Q: What does r2SCAN give for hexagonal LaRh3Pd2 (P6/mmm)?
A: The interband contribution to ε2 at 3 eV is 12 and the interband contribution to ε2 at 5 eV is 7.2.